First-principles data

At the r²SCAN level, Ti6Fe4ZnIn (I4/mmm) shows a volume of 14 Å³/atom.

At the r²SCAN level, RbAuH3 (I4/mmm) shows a mean electronic relative permittivity of 4.601, a long-wavelength refractive index (mean over directions) of 2.145 and a birefringence (extraordinary less ordinary index) of -0.203.

According to HSE, Ba6SeTe3S2 (C2) has a calculated smallest direct gap of 2.588 eV.

According to r²SCAN+rVV10, KBa2AsO5 (Immm) has a hole mass (harmonic mean over directions) of 2.388 m_e.

According to r²SCAN, MgGa2SnAs4 (I-42m) has a hole mass (harmonic mean over directions) of 0.148 m_e.

At the rSCAN level, Pb3HgS3Te (Pmm2) shows a formation energy of -0.4 eV/atom.

According to mBEEF, MgZn4Se4Te (Imm2) has a calculated smallest direct gap of 1.878 eV.

According to evGW0@r²SCAN, BaPbTe2 (R-3m) has a calculated smallest direct gap of 2.394 eV.

According to HSE, KZn2Cd2As3 (R-3m) has a calculated band gap of 0.0 eV.

According to r²SCAN-L, W3Cr5 (P4/mmm) has a density of states within about 0.2 eV of the Fermi level of 0.612 states/eV per atom.

According to HSE, Rb4HCl3 (Cmmm) (at 8 GPa) has a calculated band gap of 5.2 eV.

According to vdW-DF3-opt1, HgMg2S2Se (R3m) has a calculated band gap of 0.6 eV.

At the HSE level, NaBO2 (I-42d) (on the lattice of AgBO2) shows a calculated smallest direct gap of 7.451 eV.

At the PET-OMat-S (machine-learned potential) level, LaAu2ZnGe (I-4m2) shows a shear modulus (Hill average) of 14.21 GPa, a Young's modulus (Hill average) of 40.44 GPa, an elastic constant C11 of 114.9 GPa, an elastic constant C12 of 63.75 GPa, an elastic constant C13 of 84.71 GPa and an elastic constant C33 of 93.08 GPa.

At the r²SCAN+D3(BJ) level, MgAl2Se4 (P-42m) shows a calculated band gap of 2.8 eV.

At the SCAN+rVV10 level, ordered Ga0.25Al0.75P0.5As0.5 (Pmm2) shows a volume of 21 Å³/atom.